First-principles data

* Cr3Si-type trimolybdenum silicide: PBEsol formation enthalpy -0.37 eV/atom; vs observed: formation enthalpy -125.2 kJ/mol (single crystal, 298 K)
* MAX-phase Ti2GaN: BLYP (remark: doubtful: it includes the strain energy of another functional's geometry) formation enthalpy -1.23 eV/atom